DFT results

DFT-r2SCAN predicts that triclinic BiInTa2O8 (space group P-1) has a ΔE_hull of 29 meV atom⁻¹, a cohesive energy of 6.11 eV per atom, a density ρ of 8.83 g/cm3 and a formation enthalpy with spin-orbit coupling of -2.453 eV per atom.